Computed values

TiZrCl4Br4 (P-1, No. 2), superlattice period 2 + 2 / r²SCAN+D3(BJ) (remark: doubtful) / average electron effective mass: 9.16 mₑ
MgCd3S4 (R3m, No. 160) / evGW0@r²SCAN / computed electronic band gap: 2.7 eV